* Hf2NbSn (P4/mmm): r2SCAN meta-GGA CIELAB lightness 77, a* coordinate in CIELAB color space -1, CIELAB yellow-blue coordinate b* 1, CIELAB chroma C* 1
* Sr3Ag2As4 (C2/m): r²SCAN+rVV10 CIELAB lightness 70, a* coordinate in CIELAB color space -1, CIELAB yellow-blue coordinate b* -1, CIELAB chroma C* 2
* YNi2Ga (Pmma, #51): r2SCAN meta-GGA CIELAB lightness 80, a* coordinate in CIELAB color space 2, CIELAB yellow-blue coordinate b* 3, CIELAB chroma C* 4
* Ti8Ge2C3N3 (P-3m1, #164): r2SCAN meta-GGA CIELAB lightness 80, a* coordinate in CIELAB color space 2, CIELAB yellow-blue coordinate b* 10, CIELAB chroma C* 10
* Hf2PtP (P2_1/m, #11): r2SCAN meta-GGA CIELAB lightness 72, a* coordinate in CIELAB color space 0.00, CIELAB yellow-blue coordinate b* 2, CIELAB chroma C* 2
* Hf8C3N4 (C2/m): r2SCAN meta-GGA CIELAB lightness 77, a* coordinate in CIELAB color space -2, CIELAB yellow-blue coordinate b* 12, CIELAB chroma C* 12
* Ni3RhSi4 (Pm, #6): r2SCAN meta-GGA CIELAB lightness 75, a* coordinate in CIELAB color space -1, CIELAB yellow-blue coordinate b* 1, CIELAB chroma C* 2
* La3Mg (I4/mmm): r2SCAN meta-GGA CIELAB lightness 88, a* coordinate in CIELAB color space -2, CIELAB yellow-blue coordinate b* 4, CIELAB chroma C* 5
* Li6CrH8 (Fm-3m, #225): r2SCAN meta-GGA CIELAB lightness 38, a* coordinate in CIELAB color space -8, CIELAB yellow-blue coordinate b* -2, CIELAB chroma C* 8
* Er2RuIn (P4/mmm): r2SCAN meta-GGA CIELAB lightness 75, a* coordinate in CIELAB color space 2, CIELAB yellow-blue coordinate b* -1, CIELAB chroma C* 2
* Y2Pd4Zn5 (Fmmm, #69): r2SCAN meta-GGA CIELAB lightness 78, a* coordinate in CIELAB color space 5, CIELAB yellow-blue coordinate b* 8, CIELAB chroma C* 9
* RuOF (P2_1/c, #14): r2SCAN meta-GGA CIELAB lightness 65, a* coordinate in CIELAB color space 3, CIELAB yellow-blue coordinate b* 7, CIELAB chroma C* 8
* La2AgAu (Pmn21): r2SCAN meta-GGA CIELAB lightness 79, a* coordinate in CIELAB color space 4, CIELAB yellow-blue coordinate b* 10, CIELAB chroma C* 11
* TiRh6Al5 (Cmmm, #65): r2SCAN meta-GGA CIELAB lightness 71, a* coordinate in CIELAB color space 1, CIELAB yellow-blue coordinate b* -5, CIELAB chroma C* 5
* LaFeNi3Cu (P-6m2): r2SCAN meta-GGA CIELAB lightness 82, a* coordinate in CIELAB color space 3, CIELAB yellow-blue coordinate b* 3, CIELAB chroma C* 4
* Mg8Pd2Cu (C2/m, #12): r2SCAN meta-GGA CIELAB lightness 91, a* coordinate in CIELAB color space -2, CIELAB yellow-blue coordinate b* 6, CIELAB chroma C* 6